orthorhombic OsSe$_2$ (space group Pnnm)
functional: r2SCAN
crystal density: 10.39 g cm⁻³
energy relative to competing phases: 6 meV atom⁻¹
cohesive energy of the solid: 4.65 eV atom⁻¹
expt.: OsSe2 (Pa-3): cohesive energy 4.42 eV per atom (heats of formation)

BN (space group P-6m2)
functional: optB86b-vdW
crystal density: 2.14 g cm⁻³
expt.: BN (cubic (β), F-43m): density 3480 kg/m³

monoclinic CrMoS$_4$Sr (space group Pm)
functional: r2SCAN+rVV10
crystal density: 4.04 g cm⁻³
energy relative to competing phases: 149 meV atom⁻¹
cohesive energy of the solid: 4.69 eV atom⁻¹

trigonal IOsTh (space group P$\bar{3}$m1)
functional: PBEsol
crystal density: 9.82 g cm⁻³
total DOS at the Fermi energy: 0.87 per eV per atom

Ni3CdSnS2 (space group R-3m)
functional: r2SCAN
crystal density: 7.00 g cm⁻³
energy relative to competing phases: 34 meV atom⁻¹
cohesive energy of the solid: 3.89 eV atom⁻¹
total DOS at the Fermi energy: 0.41 per eV per atom

orthorhombic B$_4$MgRh (space group Cmmm)
functional: r2SCAN
crystal density: 5.03 g cm⁻³
energy relative to competing phases: 52 meV atom⁻¹
cohesive energy of the solid: 5.57 eV atom⁻¹
total DOS at the Fermi energy: 0.15 per eV per atom

rhombohedral BiF$_4$K (space group R$\bar{3}$m)
functional: r2SCAN
crystal density: 5.25 g cm⁻³
cohesive energy of the solid: 3.87 eV atom⁻¹

rhombohedral CsO$_3$Ta (space group R3m)
functional: r2SCAN
crystal density: 8.15 g cm⁻³
cohesive energy of the solid: 6.08 eV atom⁻¹